First-principles data

V12Si3P [Pmmm] / DFT-r2SCAN (remark: metallic, and in good metals electrons carry most of the heat) / K/μ 2.20 / longitudinal acoustic velocity 7.51 km/s / transverse elastic wave velocity v<sub>t</sub> 3.99 km/s / v<sub>m</sub> 4.46 km/s / Debye temperature 570 K / minimum lattice thermal conductivity 1.6 W m-1 K-1
PtAuSbO<sub>6</sub> [C2/c] / DFT-r2SCAN / K/μ 2.10 / longitudinal acoustic velocity 4.69 km/s / transverse elastic wave velocity v<sub>t</sub> 2.53 km/s / v<sub>m</sub> 2.83 km/s / Debye temperature 363 K / minimum lattice thermal conductivity 1.0 W m-1 K-1
La4Rh7P6 [Im-3m] / DFT-r2SCAN / K/μ 3.25
MoPt6Ag [P4/mmm] / DFT-r2SCAN (remark: metallic, and in good metals electrons carry most of the heat) / K/μ 2.84 / longitudinal acoustic velocity 4.43 km/s / transverse elastic wave velocity v<sub>t</sub> 2.17 km/s / v<sub>m</sub> 2.43 km/s / Debye temperature 291 K / minimum lattice thermal conductivity 0.79 W m-1 K-1
Sr<sub>2</sub>PdAu<sub>3</sub>Ge<sub>4</sub> [P-4m2] / DFT-r2SCAN (remark: metallic, and in good metals electrons carry most of the heat) / K/μ 4.19 / longitudinal acoustic velocity 3.47 km/s / transverse elastic wave velocity v<sub>t</sub> 1.47 km/s / v<sub>m</sub> 1.67 km/s / Debye temperature 180 K / minimum lattice thermal conductivity 0.47 W m-1 K-1
Y<sub>2</sub>ScAu<sub>2</sub> [P4/mbm] / DFT-r2SCAN / K/μ 3.94
Y<sub>5</sub>S<sub>4</sub> [R-3m] / DFT-r2SCAN / K/μ 2.38 / longitudinal acoustic velocity 5.32 km/s / transverse elastic wave velocity v<sub>t</sub> 2.76 km/s / v<sub>m</sub> 3.09 km/s
LaCo<sub>2</sub>Ge [P6<sub>3</sub>/mmc] / DFT-r2SCAN / K/μ 2.62
Mg<sub>3</sub>ZrPt<sub>4</sub> [P4/mmm] / DFT-r2SCAN / K/μ 2.41
MgCoFeO<sub>4</sub> [P4<sub>1</sub>22] / r2SCAN+U / K/μ 2.29 / longitudinal acoustic velocity 7.94 km/s / transverse elastic wave velocity v<sub>t</sub> 4.17 km/s / v<sub>m</sub> 4.67 km/s / Debye temperature 647 K / minimum lattice thermal conductivity 2.0 W m-1 K-1